Compound, Symmetry, Method, Result
francium yttrium indium bromide Fr2YInBr6, "Fm-3m, no. 225", r2SCAN+rVV10 shifted to the HSE06 gap, direct optical absorption onset E_onset at 10 μm⁻¹ 4.43 eV; 589 nm absorption coefficient due to k-conserving transitions 0.00 per μm; theoretical maximum power conversion efficiency of a 0.5 μm thick solar cell from direct absorption 0.9 %
KTaF6, Fm-3m, r2SCAN shifted to the HSE06 gap, direct optical absorption onset E_onset at 10 μm⁻¹ 9.27 eV; 589 nm absorption coefficient due to k-conserving transitions 0.00 per μm; theoretical maximum power conversion efficiency of a 0.5 μm thick solar cell from direct absorption 0.0 %
K2LuIO6, "Fm-3m, no. 225", r2SCAN shifted to the HSE06 gap, direct optical absorption onset E_onset at 10 μm⁻¹ 5.33 eV; 589 nm absorption coefficient due to k-conserving transitions 0.00 per μm; theoretical maximum power conversion efficiency of a 0.5 μm thick solar cell from direct absorption 0.0 %
strontium cadmium titanium oxide SrCd3Ti4O12, "Im-3, no. 204", r2SCAN shifted to the HSE06 gap, direct optical absorption onset E_onset at 10 μm⁻¹ 3.81 eV; 589 nm absorption coefficient due to k-conserving transitions 0.00 per μm; theoretical maximum power conversion efficiency of a 0.5 μm thick solar cell from direct absorption 0.6 %
BaSrZrSnO6, "F-43m, no. 216", r2SCAN shifted to the HSE06 gap, direct optical absorption onset E_onset at 10 μm⁻¹ 6.63 eV; 589 nm absorption coefficient due to k-conserving transitions 0.00 per μm; theoretical maximum power conversion efficiency of a 0.5 μm thick solar cell from direct absorption 0.0 %
francium yttrium fluoride FrY3F10, "Fm-3m, no. 225", r2SCAN shifted to the HSE06 gap, direct optical absorption onset E_onset at 10 μm⁻¹ 10.09 eV; 589 nm absorption coefficient due to k-conserving transitions 0.00 per μm; theoretical maximum power conversion efficiency of a 0.5 μm thick solar cell from direct absorption 0.0 %
SrMoSiO5, "C2/c, no. 15", r2SCAN+U shifted to the HSE06 gap, direct optical absorption onset E_onset at 10 μm⁻¹ 1.30 eV; theoretical maximum power conversion efficiency of a 0.5 μm thick solar cell from direct absorption 30.1 %
K4Ti4OBr12, "C2/m, no. 12", r2SCAN+U+rVV10 shifted to the HSE06 gap, direct optical absorption onset E_onset at 10 μm⁻¹ 2.00 eV; theoretical maximum power conversion efficiency of a 0.5 μm thick solar cell from direct absorption 15.7 %